Simulation summary

Q: What does r2SCAN + spin-orbit coupling give for Sr2Mn2CuAs2O2 [I-4m2]?
A: The magnetic anisotropy energy density is -0.16 MJ/m³ and the MAE is -0.077 meV per magnetic atom.

Task: estimate the r2SCAN result for Gd6MgSi2S14 [P3].
Answer: volume 21 Å³ per atom

Q: What does HSE06 give for MgIn(BO3)2 [R-3]?
A: The calculated energy band gap is 0.0 eV.

Task: estimate the r2SCAN result for Ca6Mg3In [P2_1/m].
Answer: Ca 3d contribution to N(EF) in states per eV per Ca atom 0.66, In 5s contribution to N(EF) in states per eV per In atom 0.014 and In 5p contribution to N(EF) in states per eV per In atom 0.69

Task: estimate the r2SCAN result for Nb6Sn5 [Immm].
Answer: Nb–Nb nearest-neighbor distance 2.72 Å, Sn–Sn nearest-neighbor distance 2.77 Å and closest Nb–Sn contact distance 2.82 Å

Q: What does r2SCAN give for Ti8Nb6Al [R-3]?
A: The average Ti Bader charge is 0.62 e, the average Nb Bader charge is -0.66 e and the average Al Bader charge is -1.00 e.

Task: estimate the r2SCAN result for Ni3Cu4Zn [C2/m].
Answer: elastic tensor component C46 -36.4 GPa

Task: estimate the r2SCAN result for Rh2ZnSn [P4/mmm].
Answer: Rh 4d contribution to N(EF) in states per eV per Rh atom 0.38, Zn 3d contribution to N(EF) in states per eV per Zn atom 0.007, Sn 5s contribution to N(EF) in states per eV per Sn atom 0.059 and Sn 5p contribution to N(EF) in states per eV per Sn atom 0.19

Q: What does r2SCAN give for Mo6Ni3IrN2 [P2_1]?
A: The N(EF) is 0.62 per eV per atom.

Task: estimate the r2SCAN result for LaCdTl [P6_3/mmc].
Answer: closest Cd–Tl contact distance 2.89 Å and closest La–Cd contact distance 3.49 Å

Task: estimate the r2SCAN+U result for Sr6Ca2Co5Fe3O24 [P1].
Answer: magnetic moment per atom 0.7 μB/atom

Task: estimate the r2SCAN result for Sc2MgHfAs4 [P2/m].
Answer: unscreened free-carrier plasma energy ħω_p 2.18 eV, minimum unscreened plasma energy over polarizations 2.12 eV, lowest plasmon energy 17.69 eV, solar absorptivity of the opaque material 57 %, T_lum (film thickness 10 nm) 28 % and width of the hyperbolic frequency range 0.00 eV

Q: What does r2SCAN give for NiRhIr6 [P4/mmm]?
A: The EFG Vzz (Ni) is -0.64 ×10²¹ V/m², the (Vxx − Vyy)/Vzz at the Ni site is 0.00, the Ni quadrupolar coupling constant CQ (absolute value) is 2.51 MHz, the highest Ni NQR frequency is 1.26 MHz, the EFG Vzz (Rh) is 0.64 ×10²¹ V/m² and the (Vxx − Vyy)/Vzz at the Rh site is 0.00.

Q: What does r2SCAN give for MgHf5Ru6 [Immm]?
A: The λ at the reflectance dip is 470 nm and the dip reflectance is 44 %.

Task: estimate the r2SCAN result for TiVZn4 [P4/mmm].
Answer: magnetic moment per atom 0.0 μB/atom

Q: What does r2SCAN give for Sc7Te [Cmcm]?
A: The magnetic moment per atom is 0.0 μB/atom.